Simulation summary

Crystal; Symmetry; Case; Theory; N(E) within ~0.2 eV of EF [states/eV per atom]; Average in-plane stress (tensile positive) [GPa]
ordered Hf0.5Zr0.5; P-6m2; -1.5% biaxial strain in the (0001) plane; r2SCAN meta-GGA; 0.760; -3.041